DFT results

Within r2SCAN+rVV10, one NH3 molecule in Si46N32C26H28 model of a-SiCN:H at 21 at% H (site of lowest insertion energy in one supercell, nearest atom of the unperturbed glass 1.89 Å from its center, tightest contact H–H 1.30 Å, thermal motion neglected) (remark: the glass is a bond-switching model; bonds of the glass change; for the intact gas, which may also react with the glass) is found to have a 7th highest guest harmonic frequency in the frozen-host approximation of 990 cm^-1, a 8th highest guest harmonic frequency in the frozen-host approximation of 860 cm^-1, a 9th highest guest harmonic frequency in the frozen-host approximation of 620 cm^-1, a 10th highest guest harmonic frequency in the frozen-host approximation of 520 cm^-1, a 11th highest guest harmonic frequency in the frozen-host approximation of 370 cm^-1 and a 12th highest guest harmonic frequency in the frozen-host approximation of 210 cm^-1.

Within r2SCAN+rVV10, one HCl molecule in SiCO glass without hydrogen (carbon content 9 at.%, represented by Si42C10O64) (TS geometry at one supercell's bottleneck, ringed by 7 Si and 7 O atoms and centred 2.33 Å from the nearest atom of the empty host, with a closest H–O contact of 2.19 Å) (remark: the glass is a bond-switching model; for the intact gas, which may also react with the glass) is found to have a highest harmonic frequency from the guest-only partial Hessian of 2920 cm^-1, a 2nd highest harmonic frequency of the guest (host atoms fixed) of 360 cm^-1, a harmonic vibrational frequency of the guest's 3rd highest mode with the glass atoms frozen of 280 cm^-1, a 4th highest guest harmonic frequency in the frozen-host approximation of 250 cm^-1 and a 5th highest guest harmonic frequency in the frozen-host approximation of 150 cm^-1.

One Xe atom in amorphous organosilicate dielectric (SiCOH) with a CH2 bridge fraction of 0.25 (model composition Si32C16O48H32) (at rest in the lowest-energy site of one cell, centered 3.44 Å from the nearest atom of the pristine glass, shortest contact Xe–H 3.44 Å) was studied in r2SCAN+rVV10 (remark: the glass is a bond-switching model), where its highest harmonic frequency from the guest-only partial Hessian equals 30 cm^-1, its 2nd highest harmonic frequency of the guest (host atoms fixed) equals 20 cm^-1 and its harmonic vibrational frequency of the guest's 3rd highest mode with the glass atoms frozen equals 10 cm^-1.

One He atom in hydrogenated amorphous carbon (a-C:H) with 36% H (modelled as C96H54) (at one cell's bottleneck, centred 1.68 Å from the nearest atom of the undisturbed glass, closest contact He to H 1.77 Å, at the transition state) was studied in r2SCAN+rVV10 (remark: the glass is a bond-switching model), where its highest harmonic frequency from the guest-only partial Hessian equals 520 cm^-1 and its 2nd highest harmonic frequency of the guest (host atoms fixed) equals 390 cm^-1.

Within r2SCAN+rVV10, one Xe atom in OSG (SiCOH) with two methyl groups per three Si atoms (modeled as Si27C18O45H54) (at the TS, bottleneck of one cell, d(center–nearest atom) = 2.39 Å in the unperturbed host, guest–host d_min = 2.91 Å for Xe···H) (remark: the glass is a bond-switching model) is found to have a highest harmonic frequency from the guest-only partial Hessian of 90 cm^-1 and a 2nd highest harmonic frequency of the guest (host atoms fixed) of 70 cm^-1.

Within r2SCAN+rVV10, one Xe atom in densified form of amorphous SiO2 (at rest in the lowest-energy site of one cell, centered 2.68 Å from the nearest atom of the pristine glass, shortest contact Xe–O 3.12 Å) (remark: the glass is a bond-switching model) is found to have a highest harmonic frequency from the guest-only partial Hessian of 100 cm^-1, a 2nd highest harmonic frequency of the guest (host atoms fixed) of 60 cm^-1 and a harmonic vibrational frequency of the guest's 3rd highest mode with the glass atoms frozen of 40 cm^-1.

Within r2SCAN+rVV10, one CO2 molecule in low-k organosilicate glass (SiCOH) with a 1:3 CH3:Si ratio (Si30C10O55H30 supercell) (at the TS, bottleneck of one cell, d(center–nearest atom) = 1.24 Å in the unperturbed host, guest–host d_min = 2.37 Å for C···H) (remark: the glass is a bond-switching model; one of the path's saddles is unconfirmed, so the barrier may be too low) is found to have a 7th highest guest harmonic frequency in the frozen-host approximation of 130 cm^-1 and a 8th highest guest harmonic frequency in the frozen-host approximation of 50 cm^-1.

Within r2SCAN+rVV10, one Xe atom in fluorinated silicate glass (SiOF) containing 7 at.% F (Si36F8O68 cell) (TS geometry at one supercell's bottleneck, ringed by 11 Si and 11 O atoms and centred 2.09 Å from the nearest atom of the empty host, with a closest Xe–O contact of 2.99 Å) (remark: the glass is a bond-switching model) is found to have a highest harmonic frequency from the guest-only partial Hessian of 130 cm^-1 and a 2nd highest harmonic frequency of the guest (host atoms fixed) of 80 cm^-1.

One H2 molecule in hydrogenated amorphous silicon carbide (SiC:H) with 42% H (modelled as Si40C44H60) (at one cell's lowest site, centred 2.37 Å from the nearest atom of the undisturbed glass, closest contact H to H 2.32 Å, at rest) was studied in r2SCAN+rVV10 (remark: the glass is a bond-switching model), where its highest harmonic frequency from the guest-only partial Hessian equals 4350 cm^-1, its 2nd highest harmonic frequency of the guest (host atoms fixed) equals 300 cm^-1, its harmonic vibrational frequency of the guest's 3rd highest mode with the glass atoms frozen equals 230 cm^-1, its 4th highest guest harmonic frequency in the frozen-host approximation equals 160 cm^-1 and its 5th highest guest harmonic frequency in the frozen-host approximation equals 120 cm^-1.

One H2O molecule in amorphous SiOCN with 11 at.% H (Si40O40N18C10H14 model) (at rest in the lowest-energy site of one cell, centered 1.99 Å from the nearest atom of the pristine glass, shortest contact H–N 1.83 Å) was studied in r2SCAN+rVV10 (remark: the glass is a bond-switching model; for the intact gas, which may also react with the glass), where its 7th highest guest harmonic frequency in the frozen-host approximation equals 200 cm^-1, its 8th highest guest harmonic frequency in the frozen-host approximation equals 150 cm^-1 and its 9th highest guest harmonic frequency in the frozen-host approximation equals 130 cm^-1.

One NO molecule in Si36N22C28H54 model of a-SiCN:H at 39 at% H (at rest in the lowest-energy site of one cell, centered 2.31 Å from the nearest atom of the pristine glass, shortest contact N–H 2.27 Å) was studied in r2SCAN+rVV10 (remark: the glass is a bond-switching model; the search can miss sites where the gas takes an electron or reacts), where its highest harmonic frequency from the guest-only partial Hessian equals 1920 cm^-1, its 2nd highest harmonic frequency of the guest (host atoms fixed) equals 200 cm^-1, its harmonic vibrational frequency of the guest's 3rd highest mode with the glass atoms frozen equals 150 cm^-1, its 4th highest guest harmonic frequency in the frozen-host approximation equals 110 cm^-1, its 5th highest guest harmonic frequency in the frozen-host approximation equals 90 cm^-1 and its 6th highest guest harmonic frequency in the frozen-host approximation equals 70 cm^-1.

Within r2SCAN+rVV10, one CH4 molecule in B- and P-doped silica glass with B:P:Si = 3:2:14 (simulated as Si28B6P4O75) (at rest in the lowest-energy site of one cell, centered 2.97 Å from the nearest atom of the pristine glass, shortest contact H–O 2.52 Å) (remark: the glass is a bond-switching model) is found to have a 13th highest guest harmonic frequency in the frozen-host approximation of 150 cm^-1, a 14th highest guest harmonic frequency in the frozen-host approximation of 110 cm^-1 and a 15th highest guest harmonic frequency in the frozen-host approximation of 80 cm^-1.

Within r2SCAN+rVV10, one H2 molecule in glassy SiO_x at x = 1.75 (Si40O70 structural model) (at rest in the lowest-energy site of one cell, centered 3.04 Å from the nearest atom of the pristine glass, shortest contact H–O 2.78 Å) (remark: the glass is a bond-switching model) is found to have a highest harmonic frequency from the guest-only partial Hessian of 4350 cm^-1, a 2nd highest harmonic frequency of the guest (host atoms fixed) of 280 cm^-1, a harmonic vibrational frequency of the guest's 3rd highest mode with the glass atoms frozen of 230 cm^-1, a 4th highest guest harmonic frequency in the frozen-host approximation of 160 cm^-1 and a 5th highest guest harmonic frequency in the frozen-host approximation of 120 cm^-1.

Within r2SCAN+rVV10, one He atom in Si2N2O in non-crystalline form (TS at one cell's bottleneck, 7 Si/6 N/1 O ring, center 1.91 Å from nearest undisplaced glass atom, min. contact He–O 2.04 Å) (remark: a learned potential made the glass) is found to have a highest harmonic frequency from the guest-only partial Hessian of 720 cm^-1 and a 2nd highest harmonic frequency of the guest (host atoms fixed) of 530 cm^-1.

One N2 molecule in amorphous SiBCN with 8 at.% H (Si28B24N54C8H10 model) (at one cell's bottleneck, in a ring of 3 Si, 2 B, 1 C and 4 N atoms, centred 1.17 Å from the nearest atom of the undisturbed glass, closest contact N to N 2.26 Å, at the transition state) was studied in r2SCAN+rVV10 (remark: the glass is a bond-switching model; for the intact gas, which may also react with the glass; counted from a lower form of the glass), where its highest harmonic frequency from the guest-only partial Hessian equals 2280 cm^-1, its 2nd highest harmonic frequency of the guest (host atoms fixed) equals 460 cm^-1, its harmonic vibrational frequency of the guest's 3rd highest mode with the glass atoms frozen equals 410 cm^-1, its 4th highest guest harmonic frequency in the frozen-host approximation equals 340 cm^-1 and its 5th highest guest harmonic frequency in the frozen-host approximation equals 260 cm^-1.

One He atom in organosilicate glass (SiCOH) with one methyl group to each Si (modelled as Si22C22O33H66) (at one cell's lowest site, centred 2.73 Å from the nearest atom of the undisturbed glass, closest contact He to H 2.74 Å, at rest) was studied in r2SCAN+rVV10 (remark: the glass is a bond-switching model), where its highest harmonic frequency from the guest-only partial Hessian equals 100 cm^-1, its 2nd highest harmonic frequency of the guest (host atoms fixed) equals 80 cm^-1 and its harmonic vibrational frequency of the guest's 3rd highest mode with the glass atoms frozen equals 60 cm^-1.

Within r2SCAN+rVV10, one Xe atom in a-BN with sp² hybridization (at rest in the lowest-energy site of one cell, centered 3.12 Å from the nearest atom of the pristine glass, shortest contact Xe–B 3.16 Å) (remark: the glass is a bond-switching model) is found to have a highest harmonic frequency from the guest-only partial Hessian of 90 cm^-1, a 2nd highest harmonic frequency of the guest (host atoms fixed) of 70 cm^-1 and a harmonic vibrational frequency of the guest's 3rd highest mode with the glass atoms frozen of 30 cm^-1.

Within r2SCAN+rVV10, one Kr atom in Al2O3 in non-crystalline form (at rest in the lowest-energy site of one cell, centered 0.66 Å from the nearest atom of the pristine glass, shortest contact Kr–O 2.94 Å) (remark: a learned potential made the glass; bonds of the glass change) is found to have a highest harmonic frequency from the guest-only partial Hessian of 120 cm^-1, a 2nd highest harmonic frequency of the guest (host atoms fixed) of 110 cm^-1 and a harmonic vibrational frequency of the guest's 3rd highest mode with the glass atoms frozen of 80 cm^-1.

One CO2 molecule in amorphous phosphosilicate with a 1:8 phosphorus-to-silicon atom ratio (represented by Si32P4O74) (at rest in the lowest-energy site of one cell, centered 2.86 Å from the nearest atom of the pristine glass, shortest contact C–O 2.83 Å) was studied in r2SCAN+rVV10 (remark: the glass is a bond-switching model), where its 7th highest guest harmonic frequency in the frozen-host approximation equals 80 cm^-1, its 8th highest guest harmonic frequency in the frozen-host approximation equals 80 cm^-1 and its 9th highest guest harmonic frequency in the frozen-host approximation equals 40 cm^-1.

One NH3 molecule in amorphous Si4O5N2 (at one cell's bottleneck, in a ring of 6 Si, 1 N and 5 O atoms, centred 1.67 Å from the nearest atom of the undisturbed glass, closest contact H to O 1.78 Å, at the transition state) was studied in r2SCAN+rVV10 (remark: a learned potential made the glass), where its highest harmonic frequency from the guest-only partial Hessian equals 3600 cm^-1, its 2nd highest harmonic frequency of the guest (host atoms fixed) equals 3530 cm^-1, its harmonic vibrational frequency of the guest's 3rd highest mode with the glass atoms frozen equals 3440 cm^-1, its 4th highest guest harmonic frequency in the frozen-host approximation equals 1630 cm^-1, its 5th highest guest harmonic frequency in the frozen-host approximation equals 1610 cm^-1 and its 6th highest guest harmonic frequency in the frozen-host approximation equals 1320 cm^-1.

One H2O molecule in SiO2 glass with six Si atoms per OH group (represented by Si36O75H6) (TS geometry at one supercell's bottleneck, ringed by 7 Si and 7 O atoms and centred 2.25 Å from the nearest atom of the empty host, with a closest H–O contact of 1.62 Å) was studied in r2SCAN+rVV10 (remark: the glass is a bond-switching model; a lower path may be missing), where its 7th highest guest harmonic frequency in the frozen-host approximation equals 390 cm^-1 and its 8th highest guest harmonic frequency in the frozen-host approximation equals 300 cm^-1.

One H2O molecule in Zr2Al2O7 in non-crystalline form (at rest in the lowest-energy site of one cell, centered 1.09 Å from the nearest atom of the pristine glass, shortest contact H–O 1.35 Å) was studied in r2SCAN+rVV10 (remark: a learned potential made the glass; bonds of the glass change; for the intact gas, which may also react with the glass), where its 7th highest guest harmonic frequency in the frozen-host approximation equals 520 cm^-1, its 8th highest guest harmonic frequency in the frozen-host approximation equals 400 cm^-1 and its 9th highest guest harmonic frequency in the frozen-host approximation equals 230 cm^-1.

One H2 molecule in Nb2O5 in non-crystalline form (TS geometry at one supercell's bottleneck, ringed by 5 Nb and 5 O atoms and centred 2.12 Å from the nearest atom of the empty host, with a closest H–O contact of 2.22 Å) was studied in r2SCAN+rVV10 (remark: a learned potential made the glass), where its highest harmonic frequency from the guest-only partial Hessian equals 4450 cm^-1, its 2nd highest harmonic frequency of the guest (host atoms fixed) equals 790 cm^-1, its harmonic vibrational frequency of the guest's 3rd highest mode with the glass atoms frozen equals 630 cm^-1, its 4th highest guest harmonic frequency in the frozen-host approximation equals 520 cm^-1 and its 5th highest guest harmonic frequency in the frozen-host approximation equals 270 cm^-1.